First-principles data

r2SCAN, for the best-conducting or the mean polarisation run on orthorhombic YGe4 [Cmmm, no. 65] finished: energy of the lowest plasmon for the best-conducting or the mean polarisation = 16.39 eV
r2SCAN+rVV10, for the best-conducting or the mean polarisation run on orthorhombic Er7Ga2Si6 [Immm, no. 71], wavelength: 633, thickness: 10 (remark: above a zero of ε1 at 1.39 eV that is too damped to count) finished: energy of the lowest plasmon for the best-conducting or the mean polarisation = 15.44 eV